Computed values

compound & space group & case & method & remark & result \\
\hline
amorphous InGaZnO4 with a surface OH density of 6.9 nm⁻² & - & N atom (bonded to 2 C and Ga; accepting an H bond from O) of intact adsorbed Ga(NMe2)3, coverage 0.86 per nm² & HSE06 ΔSCF on r2SCAN+rVV10 geometries & its lab check passed, but had no case like this; one small patch, and a learned potential made the glass; the surface is metastable, as it has a lower form; a bond of the surface opens & core-level N 1s binding energy (from the vacuum level of the adsorbate-free surface, calibrated to one measured line) 403.41 eV \\
the reaction MoO2* → MoO* + O* on Si-terminated Mo3Si(110) precovered with 14.8 Si per nm² & - & 1.35 nm² cell & rev-vdW-DF2 & this method missed its lab check on clean surfaces' barriers; the surface itself rearranges; a ligand has nearly left the adsorbed molecule; the layer has a lower arrangement that the search missed; the saddle has no imaginary mode on a rigid slab; a lower path, on which other bonds change too, may exist; the barrier may be too low, as DFT didn't follow the whole path & activation barrier from the adsorbed reactant 0.40 eV \\
silylated a-SiO2 (OSiMe3: 2.1 nm⁻², OH: 2.1 nm⁻²) & - & etch step (*O)3Si(OH) + HF(g) + NH3(g) → (*O)2SiF(OH) + *OH + NH3(g) (HF breaking the Si-O back bond, with NH3 as the proton's relay), at the Si that starts bonded to O at 1.60, O at 1.61, O at 1.62 and O at 1.65 Å, whose 1.61 Å bond breaks, 1.45 nm² cell & r2SCAN+rVV10 & one patch of a glass that a learned potential made; one site of one small amorphous model & zero-point correction to the transition-state energy (relative to the separated reactants) 0.18 eV; zero-point correction to the reaction energy (from the separated reactants to the separated products) 0.12 eV \\
anatase TiO2 co-doped with 1 Dy and 1 Ta on Ti sites per 16 formula units & - & lowest arrangement found, stress-free, space group P1 & r2SCAN+rVV10 & not checked against measurements; 4f levels left out & share of O in the valence band edge 0.96; share of Ti in the conduction band edge 0.95 \\
surface species SiClN(C(CH3)(NCH3))(CH3) on mixed-terminated (Co/Si) CoSi2(110) & - & - & rev-vdW-DF2 & - & N-Si bond length within the adsorbate 1.70 Å; Si-Cl bond length within the adsorbate 2.08 Å \\
amorphous In-Ga-Zn oxide (In:Ga:Zn = 5:1:3) & - & O atom (bonded to 3 In at 2.03 to 2.26 Å), defect-free, quenched sample 5 & r²SCAN & such values missed their lab check; a learned potential made the glass & quadrupole coupling C_Q of ¹⁷O 4.07 MHz; field-gradient asymmetry η 0.51 \\
polar orthorhombic (Pca21) HfO2 with La on 6.25% of the cation sites and compensating vacancies on 1.56% of the O sites & - & (111) film at -2% biaxial strain, one quasi-random Hf30La2O63 cell, uniform polarization reversal with the polar and spacer layers swapping roles & LDA & not checked against measurements & switching barrier 60.0 meV per formula unit; energy of the reversed state relative to the start, with the dopants left in place 33.2 meV per formula unit; spontaneous polarization (half the charge switched along c) 54.8 μC/cm² \\
Sn-O bond breaking in Sn(OH)3-OZn(OH)(H2O)2 by aqueous HF, as a cluster model of an oxide of In, Ga, Zn or Sn (IGZO, ITO and the like) & - & 3 further explicit waters, etchant at 1 mol/L, a path on which the metal first binds the new group & LC-ωPBE-D3(BJ)/SMD//B3LYP-D4 & this method missed its lab check; includes the metal's uptake of water; the metal may hold too few waters; forms with a further bridge, which can be much lower, were left out & Gibbs energy of the first transition state relative to the separated reactants (Sn-F forms, 25 °C) -79.4 kJ/mol; Gibbs energy of the intermediate relative to the separated reactants (with the bond whole and a new group other than water on the metal, 25 °C) -131.6 kJ/mol; Gibbs energy of the second transition state relative to the separated reactants (Sn-O breaks, 25 °C) -68.4 kJ/mol; Gibbs energy of the product complex relative to the separated reactants (25 °C) -110.6 kJ/mol \\
gas-phase ion-pair formation e⁻ + W(CO)4(NMe3) → W(CO)4⁻ + NMe3⁺ + e⁻ & - & - & B2GP-PLYP-D3(BJ)//ωB97X-D3(BJ) & not checked against measurements & thermochemical threshold energy at 0 K 7.68 eV \\
monoclinic ZrO2 & P21/c & (N(O) + N(O)) complex, charge +1, spin 1/2, on the O site with 3 Zr at a mean 2.09 Å and the O site with 3 Zr at a mean 2.09 Å, about C1 symmetry, nucleus: Zr with 6 O at 2.04 to 2.30 Å and 1 N at 2.22 Å, 3.07 Å from the atom with the most spin & HSE06 & the isotropic part lacks core polarization & axial ⁹¹Zr hyperfine coupling b (A∥ = a + 2b) -7.28 MHz \\
amorphous oxide of In and Ga in the atomic ratio 1:2 & - & O atom (neighbours Ga at 2.01 Å (which has 5 O), Ga at 2.07 Å (4 O), Ga at 2.11 Å (3 O), In at 2.17 Å (6 O); 2.64 Å from the defect) at an O vacancy holding one H (charge 0; as H on metal; the missing O was bonded to 3 Ga; nearest metals Ga at 1.6 Å, Ga at 1.9 Å, Ga at 2.3 Å, In at 3.3 Å and In at 3.7 Å) & HSE06 on r2SCAN geometries & a learned potential made the glass; it may ionize in a larger cell; this form is never the stable one in HSE06 & net s spin on the atom (in its PAW sphere) 0.016 electrons; net p spin on the atom (in its PAW sphere) 0.092 electrons \\
cubic BAs & - & Ti(B), net spin 0 μB at charge +1 and 1 μB at charge 0, in a metastable form at charge 0 & DD-r2SCAN & it has rearranged away from the named sites & mass-weighted displacement ΔQ between the charge states (+1/0) 2.34 amu^½ Å; largest displacement of an atom between the charge states (+1/0) 0.30 Å \\
4H-SiC & P63mc & Al on Si's site next to interstitial H, on the quasi-cubic site of Si, net spin 1 μB at charge -1 and 0 μB at charge -2 & r2SCAN + one-dimensional multiphonon theory with HSE06 coupling & one charge is never the lowest (negative U); the pair isn't bound at some charges; such values missed their lab check badly, and real capture can be far faster & direct multiphonon capture cross-section at 300 K (electron capture at charge -1) 6.6e-18 cm² \\
amorphous oxide of In and Ga in the atomic ratio 1:1 & - & O atom (of a hydroxyl; neighbours In at 2.09 Å (which has 6 O), In at 2.23 Å (5 O); H at 0.980 Å; 0.98 Å from the defect) at interstitial H (charge -1; as a hydroxyl; nearest metals Ga at 2.4 Å, In at 2.5 Å, In at 2.6 Å, Ga at 2.6 Å and Ga at 2.8 Å) & HSE06 ΔSCF on r2SCAN geometries & a learned potential made the glass; it may ionize in a larger cell; metals trap two of the electrons, and in HSE06 such forms are almost never as stable as charge +1; includes a lasting rearrangement of the glass; without the cell's charged background, about 0.2 eV higher per unit of positive charge & core-level O 1s binding-energy shift (relative to its element's mean in the defect-free film) 0.08 eV \\
amorphous CaMgSi2O6 & - & one Ar atom, at one cell's bottleneck, in a ring of 2 Mg, 4 Si and 6 O atoms, centred 1.27 Å from the nearest atom of the undisturbed glass, closest contact Ar to O 2.69 Å, at the transition state & r2SCAN+rVV10 & a learned potential made the glass; bonds of the glass change; the top is approximate, as no saddle converged & Bader charge of Ar -0.02 e; largest displacement of an atom of the glass 1.64 Å; strain energy of the glass 1.71 eV \\
amorphous oxide of In and Zn in the atomic ratio 1:5 & - & O atom (neighbours Zn at 2.02 Å (which has 4 O), Zn at 2.03 Å (4 O), In at 2.10 Å (5 O), In at 2.23 Å (5 O)), defect-free, quenched sample 4, 1 eV broadening, energy scale calibrated to ZnO's measured peak & r2SCAN with a full core hole & such values missed their lab check; a learned potential made the glass & onset of the O K-edge absorption (where the cross-section reaches 0.25 Mb) 531.54 eV; centroid of the O K-edge absorption (over 528 to 548 eV) 538.53 eV; peak energy of the O K-edge absorption (1st of 4 peaks) 532.9 eV; peak energy of the O K-edge absorption (2nd of 4 peaks) 538.5 eV; peak energy of the O K-edge absorption (3rd of 4 peaks) 542.8 eV; peak energy of the O K-edge absorption (4th of 4 peaks) 547.3 eV \\